Simulation summary

- Sc₂In in P6₃/mmc: DFT (r2SCAN) nearest neighbours (Sc–In) 2.91 Å, nearest neighbours (Sc–Sc) 3.15 Å